Task: estimate the optB88-vdW result for a sheet of NbWSSe3 (Pmn21) (2 layers).
Answer: average DOS within approximately ±0.2 eV of the Fermi level 0.464 states/eV per atom

Q: What does HISS give for Ni3Pt2Sn4 (P3m1, no. 156)?
A: The average DOS within approximately ±0.4 eV of the Fermi level is 0.304 states/eV per atom.

Task: estimate the r²SCAN-L result for Ni12Si7Zr2 (P-3, no. 147).
Answer: average DOS within approximately ±0.4 eV of the Fermi level 0.535 states/eV per atom

Q: What does PBEsol give for Co3Cu2Al2 (R3m)?
A: The E_f is 0.08 eV/atom.